Relaxed structures from a DFT study of an O vacancy near the interface of HfO2 on GaAs(110)

They can include metastable forms and reference structures, such as a clean host or a free molecule. Learned potentials proposed many of the starting structures, and made any amorphous part.

A periodic cell (As96Ga96H8Hf78O155), relaxed in HSE06:
433
Lattice="11.3358 12.0234 0 -11.3358 12.0234 0 -0.0142 0.5917 27.5038" pbc="T T T"
As -4.289 12.133 0.002
As 7.051 12.131 -0.002
Ga -3.127 14.287 0.118
Ga 8.21 14.29 0.103
As -10.083 12.126 0.312
As 1.247 12.125 0.302
As -4.436 16.391 0.292
As 6.898 16.391 0.277
As 1.328 4.033 0.439
Ga -8.5 14.066 0.439
Ga 2.833 14.063 0.436
As 1.33 16.058 0.44
Ga -2.644 10.368 0.476
Ga 8.695 10.368 0.487
Ga -2.832 6.156 0.627
As -4.002 8.31 0.648
Ga -8.672 10.149 0.577
Ga 2.658 10.15 0.572
Ga -2.83 18.179 0.64
As 1.286 8.076 0.718
As 7.337 8.31 0.655
As 1.302 20.095 0.731
Ga 2.624 6.024 0.8
Ga 2.637 18.042 0.799
As -1.523 2.173 2.19
Ga -5.486 12.209 2.204
Ga 5.849 12.208 2.199
As -1.521 14.197 2.196
Ga 0.018 0.227 2.407
As -7.022 10.242 2.376
As 4.31 10.242 2.371
Ga 0.017 12.248 2.402
As -7.035 14.14 2.419
As 4.3 14.139 2.416
Ga -5.677 16.196 2.417
Ga 5.663 16.193 2.408
Ga -0.029 4.08 2.461
As 4.319 6.208 2.502
Ga -5.633 8.238 2.505
Ga 5.699 8.238 2.506
Ga -0.026 16.106 2.463
As 4.326 18.229 2.506
As -1.384 6.134 2.56
As -1.379 10.247 2.553
As -1.381 18.159 2.571
As -1.375 22.271 2.56
Ga -0.086 8.197 2.703
Ga -0.081 20.221 2.708
Ga -2.818 14.183 4.307
Ga 8.517 14.18 4.302
As 1.465 4.154 4.409
Ga -8.464 10.242 4.405
Ga 2.87 10.242 4.402
As -9.902 12.238 4.429
As -4.253 12.196 4.353
As 1.432 12.238 4.426
As 7.08 12.194 4.35
Ga -8.416 14.185 4.446
Ga 2.921 14.184 4.445
As -4.256 16.174 4.423
As 1.467 16.178 4.41
As 7.08 16.171 4.418
Ga -2.861 6.153 4.505
Ga 2.858 6.186 4.487
As -4.227 8.197 4.498
As 7.106 8.198 4.499
Ga -2.836 10.222 4.508
Ga 8.498 10.222 4.51
Ga -2.862 18.179 4.512
Ga 2.861 18.21 4.489
As 1.471 8.211 4.553
As 1.474 20.234 4.558
As -1.407 2.184 6.336
As -1.405 14.209 6.34
Ga 0.031 4.176 6.4
As -7.078 10.211 6.431
As 4.255 10.211 6.43
Ga -5.643 12.199 6.375
Ga 5.691 12.199 6.373
Ga -5.65 16.194 6.449
Ga 0.032 16.201 6.399
Ga 5.686 16.194 6.445
Ga 0.022 0.191 6.454
As -1.396 6.182 6.464
As 4.281 6.185 6.486
Ga -5.659 8.207 6.479
Ga 0.02 8.194 6.53
Ga 5.674 8.206 6.479
As -1.386 10.203 6.489
Ga 0.023 12.215 6.454
As -7.059 14.194 6.475
As 4.276 14.194 6.475
As -1.396 18.207 6.47
As 4.283 18.209 6.488
Ga 0.02 20.219 6.533
As -1.388 22.226 6.489
As 1.462 4.191 8.386
Ga -8.496 10.217 8.448
Ga 2.839 10.217 8.448
As -4.216 12.19 8.367
As 7.117 12.19 8.367
Ga -2.816 14.211 8.358
Ga 8.517 14.21 8.352
As 1.463 16.218 8.384
Ga -2.823 6.19 8.461
Ga 2.871 6.193 8.5
As -4.235 8.209 8.473
As 1.452 8.188 8.512
As 7.098 8.209 8.473
Ga -2.787 10.193 8.503
Ga 8.546 10.193 8.501
As -9.924 12.209 8.489
As 1.411 12.209 8.491
Ga -8.487 14.191 8.473
Ga 2.848 14.192 8.474
As -4.242 16.208 8.455
As 7.093 16.208 8.451
Ga -2.823 18.216 8.466
Ga 2.872 18.22 8.502
As 1.451 20.213 8.515
As -1.357 2.212 10.33
Ga -5.654 12.197 10.344
Ga 5.677 12.197 10.345
As -1.353 14.237 10.336
Ga 0.068 4.206 10.373
Ga -5.703 16.206 10.445
Ga 0.068 16.233 10.369
Ga 5.629 16.209 10.44
As -1.399 6.181 10.452
As 4.266 6.216 10.525
Ga 0.06 8.148 10.532
Ga -5.682 8.242 10.456
Ga 5.651 8.242 10.457
As -7.131 10.227 10.471
As -1.331 10.168 10.51
As 4.202 10.226 10.472
Ga 0.028 12.216 10.547
As -7.092 14.184 10.483
As 4.242 14.186 10.485
As -1.401 18.206 10.458
As 4.264 18.242 10.53
Ga 0.057 20.174 10.534
As -1.338 22.191 10.506
Ga 0.023 24.237 10.541
As -4.037 12.193 12.201
As 7.284 12.193 12.205
Ga 8.494 14.312 12.243
As 1.53 4.179 12.338
Ga -2.832 14.316 12.255
As 1.532 16.204 12.331
Ga -2.946 6.222 12.356
As -4.305 16.226 12.443
As 7.029 16.228 12.435
Ga -2.95 18.247 12.363
As -4.303 8.24 12.457
As 7.027 8.24 12.458
Ga -2.754 10.126 12.497
Ga 8.576 10.129 12.495
Ga -8.597 10.215 12.494
Ga 2.742 10.217 12.499
As 1.459 8.122 12.572
As -9.97 12.237 12.636
As 1.369 12.241 12.645
Ga -8.426 14.158 12.579
Ga 2.913 14.163 12.586
As 1.455 20.145 12.575
Ga 2.977 6.152 12.653
Ga 2.976 18.179 12.663
Ga -5.645 12.104 13.921
Ga 5.682 12.11 13.935
As -1.321 2.354 14.185
Ga -0.003 4.505 14.159
As -1.308 14.382 14.206
Ga 0.002 16.546 14.151
As -1.658 6.253 14.403
Ga -0.151 8.206 14.422
As -7.169 10.242 14.403
As 4.163 10.243 14.413
As -1.666 18.277 14.414
Ga -0.157 20.237 14.424
Ga -5.677 8.26 14.511
Ga 5.647 8.255 14.511
As -6.976 14.086 14.546
Ga -5.64 16.191 14.532
Ga 5.697 16.196 14.524
Ga -0.206 12.246 14.63
Ga 11.12 12.244 14.611
As 4.352 14.096 14.563
As -1.534 10.208 14.681
As -1.546 22.229 14.668
As 4.296 6.19 14.757
As 4.31 18.222 14.762
H -2.354 14.438 15.301
H 8.974 14.434 15.282
O 1.178 17.125 15.412
O 1.141 5.06 15.461
O -4.868 11.693 15.607
O 6.464 11.705 15.615
H -4.723 8.489 15.73
H 6.603 8.47 15.731
O -4.32 16.158 15.967
O 7.019 16.17 15.958
O 0.401 8.032 16.32
O 0.39 20.065 16.319
O 0.096 0.772 16.48
O 0.079 12.773 16.517
Hf -6.951 11.963 16.596
Hf 4.38 11.956 16.625
Hf -3.013 5.636 16.727
Hf -3.015 17.643 16.742
Hf 1.565 6.277 16.838
Hf 1.548 18.306 16.833
O -2.681 7.917 17.209
O -2.711 19.904 17.222
O -2.267 3.85 17.304
Hf -1.103 9.087 17.327
O -2.295 15.841 17.326
Hf -1.151 21.068 17.329
O -4.812 6.318 17.433
Hf -4.111 11.621 17.394
Hf 7.254 11.653 17.389
O -8.226 13.293 17.434
O -4.807 18.325 17.446
O -8.612 10.824 17.469
O 2.737 10.787 17.485
O -5.47 13.235 17.468
O 3.082 13.247 17.469
O 5.854 13.241 17.487
Hf -0.972 2.341 17.647
O 3.242 7.516 17.635
O 8.512 13.377 17.638
Hf -4.409 14.906 17.636
Hf 6.912 14.917 17.618
O 3.212 19.552 17.645
O 2.895 4.948 17.724
O 9.028 10.702 17.746
O -2.801 13.338 17.712
Hf -0.947 14.367 17.65
O 2.878 16.977 17.719
O -5.987 10.538 17.775
O 5.37 10.536 17.781
O -2.367 10.669 17.821
O -6.238 15.829 17.868
O 5.081 15.837 17.852
Hf 4.637 5.969 18.02
Hf -9.982 12.33 18.008
O 0.208 17.546 18.019
Hf 4.623 18 18.004
O 0.256 5.576 18.091
Hf 1.303 12.225 18.06
O 1.082 2.49 18.204
O 1.079 14.506 18.211
Hf -8.115 15.091 18.406
Hf 3.204 15.076 18.385
Hf -7.678 9.347 18.475
Hf 3.707 9.328 18.473
O -2.617 5.982 18.729
O 0.06 10.452 18.671
O -2.62 17.979 18.752
Hf -3.925 7.585 18.916
Hf -3.924 19.584 18.95
O -0.674 19.948 19.038
O -0.708 7.978 19.058
O 10.837 12.899 19.077
O -0.519 12.986 19.138
O -6.073 7.777 19.224
O 5.28 7.764 19.243
O -4.09 11.799 19.493
O 7.299 11.769 19.477
Hf 9.391 11.613 19.601
Hf -2.016 11.729 19.597
Hf -0.784 17.933 19.636
O -0.931 3.415 19.656
Hf -0.8 5.984 19.652
O 7.152 15.249 19.657
O -4.182 15.257 19.676
O -0.916 15.508 19.688
O 2.152 9.106 19.864
O -3.675 9.283 19.881
O 7.719 9.281 19.86
O 2.073 21.181 19.861
O 1.938 12.717 19.99
O -9.379 12.753 19.968
O 4.335 14.194 20.043
O -6.428 17.266 19.993
O 4.9 17.276 19.982
O 2.238 3.767 20.063
O -6.992 14.191 20.055
O 2.241 15.796 20.052
O -7.152 10.366 20.215
O 4.22 10.361 20.218
Hf 0.717 2.417 20.443
Hf 0.162 9.196 20.372
Hf 0.722 14.446 20.442
Hf 0.093 21.14 20.422
Hf -5.074 10.486 20.648
Hf 6.296 10.482 20.637
O -4.099 6.819 20.812
O -4.098 18.853 20.848
Hf -2.558 3.365 20.921
Hf -2.562 15.432 20.943
O -2.404 13.29 20.98
O 8.981 13.258 20.965
Hf -5.807 15.494 20.985
Hf 5.524 15.503 20.967
O 0.662 6.385 21.06
O -1.223 10.621 21.081
O 0.652 18.405 21.052
O -1.938 5.268 21.208
Hf 3.502 12.631 21.239
O -1.94 17.322 21.235
Hf 5.246 18.857 21.239
O -1.199 22.628 21.183
Hf 5.249 6.805 21.276
Hf -7.849 12.632 21.253
O 3.27 19.112 21.428
O 3.279 7.077 21.453
Hf 2.257 5.17 21.575
O -5.921 12.114 21.612
O 5.439 12.111 21.586
Hf 2.263 17.196 21.567
O -1.284 8.057 21.67
Hf 3.122 9.175 21.739
O -1.318 20.057 21.719
Hf 3.083 21.203 21.742
O -6.071 8.845 21.879
O 5.285 8.827 21.886
O 0.182 1.277 22.091
O 0.888 3.692 22.119
O 0.157 13.318 22.088
O 0.9 15.721 22.122
O 7.221 16.345 22.113
O -4.12 16.362 22.132
O 1.136 8.932 22.226
O 4.098 16.304 22.247
O -3.822 10.848 22.34
O 7.515 10.831 22.346
O -7.232 16.311 22.258
O 1.128 20.931 22.273
Hf -3.17 6.247 22.561
O -8.29 11.075 22.564
O 3.066 11.073 22.556
O -8.444 13.903 22.601
O 2.889 13.894 22.587
Hf -3.162 18.289 22.597
Hf -2.15 9.579 22.733
O -5.413 14.345 22.722
O 5.918 14.339 22.703
O -2.019 2.972 22.848
Hf -2.15 21.6 22.791
Hf -1.671 12.927 22.872
Hf 9.68 12.904 22.86
O -2.025 15.017 22.865
Hf 0.193 7.257 23.058
Hf 0.192 19.26 23.088
O -5.474 6.511 23.161
O -5.473 18.533 23.194
O -3.6 8.262 23.317
O 1.77 5.9 23.389
Hf -5.083 12.274 23.405
Hf 6.253 12.27 23.391
O 1.78 17.921 23.388
O -3.606 20.285 23.37
O -1.357 6.06 23.602
O -1.355 18.069 23.636
Hf 0.95 2.41 23.75
Hf 0.952 14.434 23.748
O -1.317 11.146 23.796
O 10.002 11.144 23.85
Hf -5.535 8.653 23.903
Hf 5.792 8.652 23.922
O 3.519 8.853 23.948
O -7.813 8.854 23.95
O -3.432 13.161 24.046
O 7.906 13.153 24.026
Hf -7.118 15.065 23.976
Hf 4.221 15.061 23.96
Hf -3.744 15.207 24.023
Hf 7.597 15.195 24.003
O -1.094 8.603 24.176
O -1.085 20.61 24.212
O -5.798 10.605 24.305
O 5.533 10.608 24.304
O -3.531 5.319 24.463
O -6.749 12.973 24.488
O 4.588 12.974 24.476
O -3.532 17.345 24.494
O -0.614 1.441 24.612
Hf -7.919 11.37 24.559
Hf 3.416 11.375 24.552
O -0.62 13.469 24.613
O -9.616 12.425 24.68
O 1.714 12.429 24.664
O 2.416 3.22 24.845
O 3.999 5.038 24.802
O 2.424 15.239 24.838
O 4.004 17.061 24.789
O 0.174 4.235 24.9
O 0.183 16.252 24.908
O -5.421 15.561 25.024
O 5.92 15.559 25.004
O 0.871 7.284 25.166
Hf -5.527 17.708 25.206
Hf 5.815 17.705 25.179
O 0.881 19.294 25.182
Hf 2.021 5.252 25.294
O 0.945 9.87 25.336
Hf 2.031 17.271 25.295
Hf -1.532 5.095 25.363
Hf -0.038 11.667 25.397
Hf -1.523 17.107 25.393
O 0.95 21.89 25.355
Hf -0.032 23.693 25.417
O -5.642 7.62 25.546
O 5.669 7.623 25.569
Hf 2.537 8.541 25.674
Hf 2.544 20.561 25.676
O -2.527 3.377 25.778
O -2.525 15.394 25.796
Hf -0.613 8.573 26.08
Hf -0.601 20.594 26.112
O -7.923 10.311 26.317
O 3.406 10.316 26.311
O 3.094 6.772 26.422
O 3.112 18.792 26.423
O -1.606 6.781 26.561
O -1.334 10.43 26.597
O -1.596 18.799 26.586
O -1.322 22.447 26.624
H -7.451 14.631 26.79
H 3.885 14.631 26.789
H -4.916 8.847 26.956
H 6.426 8.846 26.961
